Simulation summary

r2SCAN on HSE06 geometries gives Co on La's site in hexagonal La2O3 in P-3m1 (charge +2, spin 3, about Cs symmetry) (remark: a lower, rearranged state exists) a net spin magnetization summed over all Co sites of 3.14 electrons, a net spin magnetization summed over all La sites of 0.03 electrons and a net spin magnetization summed over all O sites of 2.84 electrons.
DD-PBE0 on HSE06 geometries predicts that a substitutional tin atom complexed with a cobalt interstitial in diamond cubic silicon (charge +1, S = 1, approximately C2v symmetry) has a net spin magnetization summed over all Co sites of 1.60 electrons, a net spin magnetization summed over all Si sites of 0.41 electrons and a net spin magnetization summed over all Sn sites of -0.01 electrons.
r2SCAN on HSE06 geometries predicts that a substitutional cobalt impurity at the titanium site in tetragonal strontium titanate in I4/mcm, #140 (-2 charge state, S = 3/2, near-Ci symmetry) (remark: some of the distortion may be the host's own) has a net spin magnetization summed over all Co sites of 2.68 electrons, a net spin magnetization summed over all O sites of 0.31 electrons, a net spin magnetization summed over all Sr sites of -0.01 electrons and a net spin magnetization summed over all Ti sites of 0.02 electrons.
HSE06 gives a substitutional cobalt impurity at the magnesium site in B1 magnesium oxide (charge -1, spin 1, about Oh symmetry) a net spin magnetization summed over all Co sites of 1.91 electrons, a net spin magnetization summed over all Mg sites of -0.01 electrons and a net spin magnetization summed over all O sites of 0.10 electrons.